[r²SCAN+U] GdV(PO4)2 in C2, at 300 K: frequency below which heat is carried (50%) = 62 cm-1, frequency below which heat is carried (90%) = 307 cm-1
[r²SCAN] matlockite-type SrClF in P4/nmm, at 300 K: frequency below which heat is carried (50%) = 76 cm-1, frequency below which heat is carried (90%) = 224 cm-1
[r²SCAN] monoclinic SiP2O7 in P21/c, at 300 K: frequency below which heat is carried (50%) = 101 cm-1, frequency below which heat is carried (90%) = 356 cm-1
[r²SCAN+rVV10] YBiS3 in P21/m, at 300 K: frequency below which heat is carried (50%) = 34 cm-1, frequency below which heat is carried (90%) = 96 cm-1
[r²SCAN] half-Heusler HoNiSb, at 600 K: frequency below which heat is carried (50%) = 70 cm-1, frequency below which heat is carried (90%) = 145 cm-1
[r²SCAN] Ca6HfS8 in Fm-3m, at 300 K: frequency below which heat is carried (50%) = 60 cm-1, frequency below which heat is carried (90%) = 181 cm-1
[r²SCAN+U] Ba1 Mn2 O5 Sr1 in No. 123, at 600 K: frequency below which heat is carried (50%) = 70 cm-1, frequency below which heat is carried (90%) = 277 cm-1
[r²SCAN+rVV10] As1 O1 Sb1 Sr4 in No. 107, at 600 K: frequency below which heat is carried (50%) = 41 cm-1, frequency below which heat is carried (90%) = 202 cm-1